First-principles data

crystal  system  method  remark  initial-state contribution to the Zn 1s binding energy shift from the average over Zn atoms in the defect-free film [eV]  initial-state Zn 1s core-level shift (CLS) from the same atom's binding energy in the pristine structure [eV]
amorphous InGaZnO4  Zn atom (bonded to 4 O; to 3 O without the defect; 2.62 Å from the defect) at an O vacancy (charge +2; the missing O was bonded to 1 Ga and 2 Zn; nearest metals Zn at 1.9 Å, Ga at 2.1 Å, Zn at 2.6 Å, Zn at 2.8 Å and Zn at 3.3 Å)  r²SCAN  not checked against measurements; a learned potential made the glass; without the cell's charged background, about 0.2 eV higher per unit of positive charge; with the core hole its sign may differ  0.49  -0.32